Calculated properties

Mg2CdZnO4 (I-42m), Tb on Cd's site, in the growth that favours it most by r2SCAN with HSE06 band edges (remark: further charges may be stable) => defect formation enthalpy with the Fermi energy at midgap -0.17 eV